DFT results

transition-state theory on r2SCAN+rVV10 run on Cu2O(100) with a bridging OH density of 5.6 nm⁻², as a model of the native oxide on Cu, MoCl5 adsorbed on a full inhibitor layer of butanethiol (bound by BuSH + OH* → C4H9S* + H2O; 5.6 per nm²), in-plane cell area 1.43 nm² (remark: not checked against measurements; the adsorbed precursor is ionized, so this holds only at about one per cell; with estimated vibrations) finished: activation energy of non-dissociative desorption at 400 °C (Arrhenius) = 0.82 eV, log₁₀ of the Arrhenius prefactor for desorption of the intact molecule, in s⁻¹, at 400 °C = 16.5, log10(k_des/s⁻¹) for molecular desorption at 250 °C = 8.6, log10(k_des/s⁻¹) for molecular desorption at 400 °C = 10.4, log10(k_des/s⁻¹) for molecular desorption at 550 °C = 11.5